Computed values

IrF$_{6}$_ad → IrF$_{5}$_ad + F_ad on IrSi (011) (Si-terminated, axes b < a < c)
functional: optB88-vdW//rev-vdW-DF2
remark: this method puts whole depositions too far uphill
reaction energy with each species adsorbed separately: -2.60 eV

bond scission in Mo(NH$_{2}$)(HF)F* to give Mo(NH$_{2}$)F* and HF* on a β-Mo$_{2}$N(001) slab terminated by Mo and N atoms
functional: optB88-vdW//rev-vdW-DF2
remark: this method puts whole depositions too far uphill
reaction energy with each species adsorbed separately: -0.01 eV

the reaction TiCpCl3* + Al* → TiCpCl2* + AlCl* on Al-terminated γ-TiAl(110)
functional: rev-vdW-DF2
remark: this method puts whole depositions too far uphill
reaction energy with each species adsorbed separately: -1.70 eV

pristine (100) surface of TiN, reaction Mo(PhEt)2 → Mo(PhEt)* + PhEt* (Mo(PhEt)2 = bis(ethylbenzene)molybdenum), 1.16 nm² cell
functional: r2SCAN+rVV10
remark: not checked against measurements; a structure isn't fully relaxed
E(adsorbed products) − E(separated reactants): -2.25 eV

clean copper (111) surface, reaction Hf(MeCp)2Me(OMe) → Hf(MeCp)2(OMe)* + Me* (Hf(MeCp)2Me(OMe) = methoxo(methyl)bis(methylcyclopentadienyl)hafnium) at a full inhibitor layer of butanethiol (bound by BuSH → C4H9S* + ½ H2; 6.1 per nm²), 1.48 nm² cell
functional: optB88-vdW//r2SCAN+rVV10
remark: not checked against measurements; a product has no bond to the surface, and might desorb; a surface atom is drawn up, over an unknown barrier
E(adsorbed products) − E(separated reactants): 1.64 eV

amorphous HfO$_{2}$ surface with an OH density of 6.7 nm⁻², reaction O-H* + HfCl4 → O-HfCl3* + HCl at a full inhibitor layer of bis(dimethylamino)dimethylsilane (bound by SiMe2(NMe2)2 + H* → SiC4H12N* + C2H7N; 1.7 per nm²), 1.19 nm² cell
functional: rev-vdW-DF2//r2SCAN+rVV10
remark: not checked against measurements; one patch of a glass that a learned potential made; other bonds change too
E(adsorbed products) − E(separated reactants): -1.92 eV
ΔE, separated reactants → separated products: -1.54 eV

decomposition of chemisorbed or physisorbed RhCl(CO) to surface-bound Rh(CO) and Cl on Al/Rh-terminated RhAl(110)
functional: r2SCAN+rVV10//rev-vdW-DF2
remark: this method puts whole depositions too far uphill
reaction energy with each species adsorbed separately: 0.27 eV

*Ti(C$_{2}$H$_{4}$)F$_{3}$ → *TiF$_{3}$ + *C$_{2}$H$_{4}$ on the Al-terminated (110) facet of Al$_{3}$Ti
functional: optB88-vdW//rev-vdW-DF2
remark: this method puts whole depositions too far uphill
reaction energy with each species adsorbed separately: 0.70 eV

non-crystalline Si$_{3}$N$_{4}$ with 4.3 surface NH$_{2}$ and 4.3 surface NH per square nanometer, reaction N-H* + Ti(NMe2)4 → N-Ti(NMe2)3* + HNMe2 (Ti(NMe2)4 = tetrakis(dimethylamido)titanium) at a full inhibitor layer of acetylacetone (enol) (bound by Hacac + NH2* → C5H7O2* + NH3; 3.4 per nm²), less one molecule per cell,, 1.16 nm² cell
functional: optB88-vdW//r2SCAN+rVV10
remark: not checked against measurements; its edge-sharing tetrahedra may be unusually reactive; one patch of a glass that a learned potential made; the slab has a lower form
E(adsorbed products) − E(separated reactants): 1.39 eV
ΔE, separated reactants → separated products: 0.41 eV

loss of one H atom from adsorbed CH$_{3}$NHC to the Mo(110) surface, leaving CH$_{3}$NC* and H*
functional: rev-vdW-DF2
remark: not checked against measurements
reaction energy with each species adsorbed separately: -0.69 eV

surface reaction hfac(ads) + HCOOH(ads) → Hhfac(ads) + HCOO(ads) on Rh(211), Hhfac: hexafluoroacetylacetone (enol), hfac: hexafluoroacetylacetonate
functional: optB88-vdW//rev-vdW-DF2
remark: not checked against measurements
reaction energy with each species adsorbed separately: -0.71 eV

reaction AlH2(acac)* → AlH(acac)* + H* on Al/Sc-terminated Al3Sc(111), acac: acetylacetonate
functional: optB88-vdW//rev-vdW-DF2
remark: this method puts whole depositions too far uphill
reaction energy with each species adsorbed separately: -0.20 eV

bilayer-stepped 4H-SiC(000$\bar{1}$):H surface, reaction H* + H* → H2(g) (recombinative desorption) at two neighbouring atoms of a step's edge (Si-H and Si-H), 2.62 nm² cell
functional: ωB97M-V//r2SCAN+rVV10
remark: not checked against measurements; a structure isn't fully relaxed; its electronic state is in doubt
overall reaction energy, products separated: 3.63 eV
desorption energy of the gaseous product: 0.04 eV

the reaction CoH(PF2)(PF3)* → Co(PF2)(PF3)* + H* on Al/Co-terminated CoAl(110)
functional: RPBE//rev-vdW-DF2
remark: this method puts whole depositions too far uphill
reaction energy with each species adsorbed separately: 0.01 eV

(101)-oriented α-cristobalite SiO$_{2}$ with surface Si–H species at an areal density of 4.9 nm⁻², reaction Si-H* + MoCl5 → Si-MoCl4* + HCl, 1.63 nm² cell
functional: r2SCAN+rVV10
remark: not checked against measurements
E(adsorbed products) − E(separated reactants): 0.32 eV
ΔE, separated reactants → separated products: 0.57 eV
desorption energy of the gaseous by-product: 0.25 eV

Si(001)-(2×1) with all other surface sites capped by H, reaction GeH3* + H* → GeH2* + H2(g) (elimination from an adsorbed fragment; the group's H leaves with the other site's H) at neighbouring atoms of two dimers in one row (Si-GeH3 and Si-H), 2.36 nm² cell
functional: RPBE//r2SCAN+rVV10
remark: not checked against measurements
overall reaction energy, products separated: 0.90 eV
reaction energy with products still adsorbed: 0.95 eV
desorption energy of the gaseous product: -0.06 eV